Calculated properties

1. mercury–thallium neutral-atom pair in isolation, lowest electronic state obtained, classical binary collision, repulsive part of the potential only, thallium on mercury at rest, incident energy in the lab frame: scalar-relativistic r2SCAN (remark: not checked against measurements) nuclear stopping cross section (at 202 eV) 636 eV Å², nuclear stopping cross section (at 606 eV) 1270 eV Å², nuclear stopping cross section (at 2019 eV) 2480 eV Å², nuclear stopping cross section (at 6057 eV) 4280 eV Å²
2. Al(SiH$_{3}$)Cl + Cl channel of gas-phase Al(SiH$_{3}$)Cl$_{2}$ dissociation: B2GP-PLYP-D3(BJ)//ωB97X-D3(BJ) (remark: not checked against measurements) bond dissociation energy at 0 K 4.93 eV
3. F-atom loss on electron ionization of gaseous PF$_{2}$Br (products: PFBr⁺ + F + 2 e⁻): PBE0-D3(BJ)//ωB97X-D3(BJ) (remark: not checked against measurements) thermochemical threshold energy at 0 K 13.78 eV
4. H-terminated Si(111) (one H per top Si atom) with 0.9 H per nm² replaced by Cl, surface area of 1.15 nm² per cell: rev-vdW-DF2//r2SCAN+rVV10 (remark: r2SCAN+rVV10 missed its lab check on level shifts) shift of the vacuum level from the unmodified surface (against the potential deep in the slab) 0.20 eV